At the LDA level, MnP-type iron arsenide (-1.2% biaxial strain in the (010) plane) shows a net magnetization of 0.0 Bohr magnetons per atom.